DFT results

| crystal | system | theory | remark | result |
|---|---|---|---|---|
| oxygen vacancy in amorphous In–Zn–O (In:Zn = 1:1) | sample size 25 (sites that can act as electron traps), Fermi level at EC | HSE06 | a learned potential made the glass; not checked against measurements | share of sites whose stable charge is +2 76 %; share of sites whose stable charge is 0 24 % |
| V_O in a-In-Ga-Zn-O (In:Ga:Zn = 1:3:2) | sample size 32 (sites that can act as electron traps), Fermi level at EC | DD-PBE0 | a learned potential made the glass; not checked against measurements | share of sites whose stable charge is +2 3 % |